Calculated properties

Calculations on the etch step (*Si)(*SiH)2Si• + IF5(g) → (*Si)(*SiH)2SiF + IF4(g) (the dangling bond taking F from IF5) on Si(110), with one H on each top Si atom (1.25 nm² cell) with r2SCAN+rVV10 (remark: this method missed its lab check on barriers; a state is metallic, and so sensitive to the k-mesh; semilocal DFT tends to lower or remove radicals' barriers) yield a reverse barrier from the adsorbed products of 2.10 eV and a ΔE_overall (maximum of later-state minus earlier-state energy, incl. desorption) of 0.52 eV.
Calculations on the etch step (*O)2SiF2 + HF(g) + MeOH(g) → (*O)SiF3 + *OH + CH3OH(g) (HF breaking the Si-O back bond, with MeOH as the proton's relay; once the site has reacted with 1 HF) on amorphous SiO2 surface with a coverage of 4.1 OH/nm² (cleavage of the 1.61 Å bond of the Si initially coordinated by F at 1.57 and 1.58 Å and O at 1.60 and 1.61 Å, cell area 1.45 nm²) with HSE06-D3(BJ)//r2SCAN+rVV10 with a CCSD(T) cluster correction (remark: r2SCAN+rVV10 missed its lab check on barriers; a higher saddle may lie on the way; one patch of a glass that a learned potential made; one site of one small amorphous model; the surface is metastable, as it has a lower form) yield a reverse barrier from the adsorbed products of 0.31 eV.
With r²SCAN, we obtain for Si dangling bond with two Si and one O back bonds near the Si(001)/SiO2 interface (1.2 Å into the Si from interface 1, total charge +1, reaction: Si-H + H on an anion → bare Si + H2) (remark: one path at one site in one model; the same calculation in HSE06 missed its lab check) a back-reaction barrier, E_b,rev of 0.56 eV.